DFT results

cesium potassium uranium bromide (CsKUBr₆) in No. 216 / DFT-PBEsol / largest single-site spin moment (m_max): 1.925 μB
hafnium vanadium tin sulfide (HfVSn₃S₁₀) in No. 156 / HSE06+D3(BJ) / largest single-site spin moment (m_max): 1.196 μB
strontium iron bismuth oxide (SrFeBi₂O₆) in No. 146 / MS1 / largest single-site spin moment (m_max): 4.042 μB
CaFeOS in No. 36 / DFT-PBEsol / largest single-site spin moment (m_max): 2.989 μB
quadruple perovskite SrCu₃Sn₄O₁₂ / AM05 / largest single-site spin moment (m_max): 0.554 μB
titanium manganese telluride (TiMnTe₄) in No. 164, (0001) in-plane biaxial strain of -1.5% / DFT-HSE06 / largest single-site spin moment (m_max): 3.795 μB
CuMoO4-III in P-1 / DFT-r2SCAN / largest single-site spin moment (m_max): 0.666 μB
LuFeNSe in No. 123 / HSEsol (remark: not the ground state) / largest single-site spin moment (m_max): 3.502 μB
cesium chromium telluride (CsCr₅Te₈) in No. 12, at 0.5 GPa / DFT-HSE06 / largest single-site spin moment (m_max): 3.415 μB
Mg₂MnCdSeTe₃ in No. 6, cell parameters taken from Mg₂CdHgSeTe₃ / DFT (LDA) / largest single-site spin moment (m_max): 4.618 μB
cesium indium vanadium chloride (CsInVCl₆) in No. 149, parallel magnetic moments / r2SCANh / largest single-site spin moment (m_max): 2.604 μB
rubidium erbium vanadium oxide (Rb₃ErV₂O₈) in No. 164, (112̄0) in-plane biaxial strain of +1.2% / DFT-r2SCAN (remark: not the ground state) / largest single-site spin moment (m_max): 2.927 μB